compound & symmetry & case & lab value & theory & remark & result \\
\hline
Al₆WO₁₂ & R3̄ & - & - & a learned potential, Reuss's bound at 300 K, on a structure that the potential relaxed and DFT didn't & - & MLIP-predicted bulk modulus (Reuss average) at 300 K 254.9 GPa \\
ordered Mg₀.₆Cd₀.₄O & P2/m & - & - & r2SCAN meta-GGA & - & mean atomic volume 11.1 A^3/atom \\
Ba₄Gd₃Y₅O₁₅ & Pm & - & - & HSE06 hybrid DFT & - & calculated energy gap 0.82 eV \\
SmBiMoO5 & P-1 & - & - & r2SCAN+rVV10 & 4f moments left out & magnetic moment per atom 0.01 μ_B/atom \\
CaBe₄CN₂ & R3̄m & - & - & r2SCAN meta-GGA & - & G 173 GPa; E-modulus 393 GPa \\
Cd₃AsI₃ & R3m & (112̄3) surface plane & - & r2SCAN meta-GGA & - & specific surface energy 0.16 J/m^2 \\
HfSn₃ & Pm3̄m & - & - & r2SCAN meta-GGA & - & mean atomic volume 23.8 A^3/atom \\
ZnHfO3 & R-3 & - & - & r2SCAN meta-GGA & - & magnetic moment per atom 0.00 μ_B/atom \\
Bi₂SnO₆ & P1̄ & - & - & r2SCAN meta-GGA & - & G 54 GPa; E-modulus 137 GPa \\
Bi₂MnHfS₆ & Pbcn & - & - & r2SCAN+rVV10 & - & calculated energy gap 1.43 eV \\
MgSnSe & Imm2 & - & - & r2SCAN+rVV10 & - & formation energy per atom -0.92 eV/atom \\
Y2ZnAs2Se & R3m & - & - & r2SCAN+rVV10 & - & mean atomic volume 24.9 A^3/atom \\
chromium monotelluride (CrTe) & F4̄3m & - & - & r2SCAN meta-GGA & - & ρ 4.90 g/cm³; formation energy with respect to competing phases 191 meV atom⁻¹; atomization energy per atom 3.09 eV/atom; density of states at the Fermi energy 0.60 per eV per atom \\
Mg₃CoU₂Ru₃SbO₂₀ & Cmm2 & - & - & r2SCAN meta-GGA & the magnetic order is undecided & highest magnetic moment on any atom 1.36 Bohr magnetons; saturation magnetisation μ_0M_s 0.07 T \\
titanium dioxide (TiO₂) & I4̄2d & - & TiO2 (rutile, P42/mnm): density = 4.24 g/cm³, cohesive energy = 6.6 eV per atom & r2SCAN meta-GGA & - & ρ 2.81 g/cm³; formation energy with respect to competing phases 151 meV atom⁻¹; atomization energy per atom 6.63 eV/atom \\
CdAlGeAs₃ & P222₁ & - & - & r2SCAN+rVV10 & - & magnetic moment per atom 0.00 μ_B/atom \\
TiCo6Ga & Fm-3m & - & - & DFT (PBEsol) & - & ρ 8.79 g/cm³; formation energy with respect to competing phases 136 meV atom⁻¹; density of states at the Fermi energy 1.47 per eV per atom \\
MoO2 & P21/c & - & - & r2SCAN+rVV10 & - & magnetic moment per atom 0.00 μ_B/atom \\
AcMnN2 & Pmmn & - & - & r2SCAN meta-GGA & - & calculated energy gap 0.00 eV \\
SrAg₂F₄ & R3̄m & - & - & r2SCAN+rVV10 & - & mean atomic volume 16.5 A^3/atom \\
MgCdZnO₃ & P2₁/m & - & - & r2SCAN meta-GGA & - & formation energy per atom -1.86 eV/atom \\
SrRuO₅ & Cc & - & - & r2SCAN meta-GGA & the magnetic order is undecided & magnetic moment per atom 0.00 μ_B/atom \\
nickel aluminate (NiAl₂O₄) & I4̄2d & - & - & r2SCAN meta-GGA & - & bulk modulus B0 229 GPa \\
BiVSiO₆ & P1 & - & - & r2SCAN+rVV10 & - & ρ 5.59 g/cm³; formation energy with respect to competing phases 36 meV atom⁻¹; atomization energy per atom 5.70 eV/atom \\
ZnSc₂CrO₆ & P1 & - & - & r2SCAN+U & - & formation energy per atom -2.88 eV/atom \\
cobalt phosphoselenide (CoPSe) & Pmn2₁ & - & - & r2SCAN meta-GGA & - & magnetic moment per atom 0.00 μ_B/atom \\
Ta₂O₅(CO₂) & I4/mcm & - & - & r2SCAN+rVV10 & - & magnetic moment per atom 0.00 μ_B/atom \\
ScZr₂NbFe₈ & P4̄m2 & double counting: fixed, bands: r2scan, kelvin: 600 & - & r2SCAN+DMFT at 600 K with a fixed double counting & - & proportion of states on the magnetic ions at the poorer edge of the DMFT band gap, defined as 0 if the gap is absent or set by a broad band 0.00 % \\
SiNBr & Pbca & - & - & G₀W₀@r2SCAN (with r2SCAN's spin-orbit coupling added) & - & calculated smallest direct gap from G0W0 with spin-orbit coupling 6.92 eV; calculated offset of the smallest direct gap above the band gap in G0W0 with SOC 0.00 eV \\
Ga3SbAs2 & Cmc21 & - & - & r2SCAN+rVV10 & - & calculated minimum direct band gap 0.83 eV \\
NiZrWN4 & Imma & - & - & r2SCAN meta-GGA & - & formation energy per atom -0.70 eV/atom \\
ZrTiCr2Ge2 & Pmc21 & - & - & r2SCAN meta-GGA & - & magnetic moment per atom 0.05 μ_B/atom \\